DFT results

Sn2O3 (R-3), +1.2% biaxial strain in the (0001) plane
functional: ωB97X
calculated E_gap: 7.41 eV

niobium monohydride (NbH) (No. 66)
functional: DFT (PBEsol)
ρ(300 K): 8.9 μΩ-cm

Ga3Ti4 (No. 191)
functional: SCAN+rVV10
density of states N(E) averaged over approximately E_F ± 0.2 eV: 0.382 states/eV per atom

NiRhAl2 (R3m), on the lattice of NiAgAl2
functional: HSE06 hybrid DFT
calculated E_gap: 0.00 eV

ordered La2Se0.75S2.25 (No. 6)
functional: MACE-MPA-0+D3(BJ) (machine-learned potential)
transverse acoustic velocity v_T in polycrystalline form: 2.525 km/s
Debye temperature Θ_D from the average sound velocity: 287.1 K

LuN3Y2 (No. 44)
functional: MVS
directional harmonic mean hole mass ⟨1/m_h*⟩⁻¹: 1.460 mₑ

GeRe (No. 198)
functional: DFT-LDA
enthalpy of formation: 0.08 eV/atom

ditantalum silicide (Ta2Si) (No. 140), ε = +2.4% along [100], all other strain components zero
functional: r2SCAN meta-GGA
lowest q = 0 optical phonon frequency ν_opt (minus sign if imaginary): 110.9 cm-1

AlAu2Ca (No. 194)
functional: DFT (PBEsol)
incompressibility: 71 GPa

AgNiSb2 (No. 164)
functional: SevenNet-0 (machine-learned potential)
lowest q = 0 optical phonon frequency ν_opt (minus sign if imaginary): 47.30 cm-1

As2CaCr2 (No. 164)
functional: PBEsol+DMFT
remark: not the ground state
largest local d moment surviving at long times in the paramagnet: 3.862 μ_B
maximum short-time (τ = 0) d-shell moment: 4.047 μ_B

HfMgO6Sc2 (No. 146)
functional: r²SCAN+D3(BJ)-ATM
remark: doubtful
electron band mass: 2.32 mₑ

ordered Ga0.25Al0.75Sb (No. 160)
functional: r2SCAN meta-GGA
lowest q = 0 optical phonon frequency ν_opt (minus sign if imaginary): 41.73 cm-1
orientation-averaged phonon thermal conductivity at 300 K: 39.61 W/mK
κ_L perpendicular to c at 300 K: 43.31 W/mK
mean phonon thermal conductivity κ_ph at 300 K, excluding phonon-isotope scattering: 40.61 W/mK

AuBa2Mg (No. 156)
functional: HSE06 hybrid DFT
density of states N(E) averaged over approximately E_F ± 0.2 eV: 0.952 states/eV per atom

ordered Sn0.2Ge0.8 (No. 160)
functional: r2SCAN meta-GGA
average volume per atom: 25.2 Å³ per atom

BCoLaN (No. 129)
functional: DFT-LDA
remark: doubtful: the average over energy may be far from the value at the Fermi level itself, and can even change the other way
density of states N(E) averaged over approximately E_F ± 0.2 eV: 0.270 states/eV per atom